Calculated properties

Within r2SCAN meta-GGA, Nb6IrGa [#200] is found to have a g(E_F) of 0.84 per eV per atom.
Within r2SCAN meta-GGA, LaY2Pt2 [#127] is found to have an enthalpy of formation of -1.0 eV atom⁻¹.
Within r2SCAN+rVV10, Cd(H2PO4)2·2H2O [#14] is found to have an electron effective mass parallel to the layers of 0.51 m0, an electron DOS mass m_de of 0.53 m0, a conduction-band effective DOS at 300 K of 9.6e+18 cm⁻³, a CB1–CB2 separation of 1.35 eV, a hole effective mass m_p* of 7.4 m0 and an effective mass of holes within the layers of 5.2 m0.
Within r2SCAN meta-GGA, BaAgRhF6 [#149] is found to have an average Bader charge of Ag of 0.78 e, an average Bader charge of Ba of 1.77 e, an average Bader charge of Rh of 1.68 e and an average Bader charge of F of -0.70 e.
Within r2SCAN meta-GGA, AlSnS2 [#166] is found to have an electric field gradient V_zz at Al of 0.24 ×10²¹ V/m², an EFG asymmetry (Al) of 0.00, an Al quadrupolar coupling magnitude of 0.834 MHz, a highest NQR transition frequency for Al of 0.250 MHz, an electric field gradient V_zz at Sn of 4.16 ×10²¹ V/m² and an EFG asymmetry (Sn) of 0.00.
Within r2SCAN meta-GGA, Ce3N2Te2 [#12] is found to have a magnetic moment on the nitrogen atom of -0.05 μ_B.
Within r2SCAN+U, Pb2CeCrO6 [#14] is found to have a n(Ce 4f) per atom summed over filled states of 0.9, a band center ε_4f − E_VBM of occupied Ce states of -2.22 eV, a n(Cr 3d) per atom summed over filled states of 3.9, a band center ε_3d − E_VBM of occupied Cr states of -3.24 eV, a n(O 2p) per atom summed over filled states of 4.8 and a band center ε_2p − E_VBM of occupied O states of -2.82 eV.
C49 titanium digermanide was studied in r2SCAN meta-GGA, where its unscreened intraband plasma energy equals 2.99 eV, its lowest unscreened intraband plasma energy over electric-field directions equals 1.92 eV, its first (lowest) plasmon energy equals 18.28 eV, its solar absorptance of an opaque sample equals 44 %, its VLT (10 nm film) equals 16 % and its hyperbolic bandwidth equals 0.00 eV.